In experiments on unstrained MnNiO3 (ilmenite, R-3), the saturation moment per atom is 0.14 μB (approximate, per formula unit). According to DFT-r2SCAN, ilmenite-type MnNiO3 [R-3] (-1% biaxial strain in the (0001) plane) has a magnetic moment of 0.2 μB per atom.
At the LDA (VWN) level, anti-ThCr2Si2-type BiGd<sub>2</sub>O<sub>2</sub> shows a magnetic moment of 2.8 μB per atom.
According to DFT-r2SCAN, GaMnZn [P4/nmm, No. 129] has a magnetic moment of 1.0 μB per atom.
At the r²SCAN+rVV10 level, cubic Mn<sub>2</sub>RuSn [F-43m, No. 216] (-1.5% biaxial strain in the (111) plane) shows a magnetic moment of 2.0 μB per atom.
In experiments on Fe2B (Al2Cu type, I4/mcm), the saturation moment per atom is 1.28 μB (bulk magnetic measurements). At the DFT-HSE06 level, Fe<sub>2</sub>B (diiron boride) [C2/m, No. 12] shows a magnetic moment of 1.8 μB per atom.
Experiment gives Ni0.8Mn0.2 (alloy) a saturation moment per atom of 0.43 μB (96 K, at elevated temperature, not extrapolated to 0 K, magnetization). At the PBEsol+SOC level, MnNi4 [I4/m] shows a magnetic moment of 1.1 μB per atom.
According to PBEsol+SOC, Co<sub>8</sub>Pd [I4/mmm, No. 139] (+3% biaxial strain in the (001) plane) has a magnetic moment of 1.5 μB per atom.
In the lab, CrO2 (P42/mnm) shows a saturation moment per atom of 0.67 μB (rutile, 0 K). At the HSE12s level, rutile chromium dioxide [P4<sub>2</sub>/mnm, No. 136] (remark: not the ground state) shows a magnetic moment of 0.0 μB per atom.
According to r²SCAN+SOC, YTiS [P4/nmm] has a magnetic moment of 0.3 μB per atom.
At the DFT-HSE06 level, MnPd<sub>5</sub> [P-62m, No. 189] (remark: not the ground state) shows a magnetic moment of 1.0 μB per atom.
According to DFT-PBEsol, CoCuPt [P4/nmm, No. 129] has a magnetic moment of 0.6 μB per atom.
According to DFT-r2SCAN, LaBiRuAlO6 [R3] has a magnetic moment of 0.1 μB per atom.
According to DFT (LDA), Pt<sub>2</sub>S<sub>6</sub>V [C2/m, No. 12] has a magnetic moment of 0.1 μB per atom.
According to DFT-HSE06, Cd<sub>2</sub>Ru [P4/mmm, No. 123] has a magnetic moment of 0.2 μB per atom.
According to DFT-PBEsol, FRuSe [P3m1, No. 156] (remark: doubtful: the run may have ended in a false, metastable or unconverged electronic or spin state) has a magnetic moment of 0.0 μB per atom.
At the DFT-PBEsol level, AsGdOZn [R-3m, No. 166] shows a magnetic moment of 1.7 μB per atom.